DFT results

A freestanding NW (wire axis ∥ [001], D = 0.74 nm) of Al1 Cu3 [Pmmn] (16 atoms per axial period (Al4Cu12), setting with b longer than a) was studied in DFT-r2SCAN (remark: not checked against measurements), where its per-atom excess energy E_exc vs. bulk (0 K) equals 0.782 eV atom⁻¹ and its surface excess energy based on nominal area at 0 K equals 1.93 J/m^2.
An unsupported 3.08-nm-thick nanosheet with (001) faces, made of Pt2 Si1 [I4/mmm] (21 atomic planes thick, silicon outermost on each side) was studied in RPBE on rescaled r2SCAN geometries (remark: not checked against measurements), where its formation energy per atom relative to the bulk compound at 0 K (chemical potential of excess atoms taken from silicon in the diamond structure) equals 0.051 eV atom⁻¹ and its excess energy normalized by nominal surface area (T = 0 K, extra atoms referred to diamond-phase Si) equals 0.79 J/m^2.
An unsupported 0.48-nm-thick nanosheet with (10-10) faces, made of Re [P6_3/mmc] (slab of 4 atomic layers cleaved to leave Re 0.80 Å above the underlying plane on each face) was studied in RPBE on rescaled r2SCAN geometries (remark: not checked against measurements), where its per-atom excess energy E_exc vs. bulk (0 K) equals 1.049 eV atom⁻¹ and its surface excess energy based on nominal area at 0 K equals 2.68 J/m^2.
An unsupported 1.7-nm-thick nanosheet with (110) faces, made of Al2 Au1 [Fm-3m] (8-layer slab) was studied in RPBE on rescaled r2SCAN geometries (remark: not checked against measurements), where its per-atom excess energy E_exc vs. bulk (0 K) equals 0.140 eV atom⁻¹ and its surface excess energy based on nominal area at 0 K equals 1.03 J/m^2.
An unsupported 1.91-nm-thick nanosheet with (110) faces, made of Al1 Os1 [Pm-3m] (9-layer slab) was studied in RPBE on rescaled r2SCAN geometries (remark: not checked against measurements), where its per-atom excess energy E_exc vs. bulk (0 K) equals 0.202 eV atom⁻¹ and its surface excess energy based on nominal area at 0 K equals 2.24 J/m^2.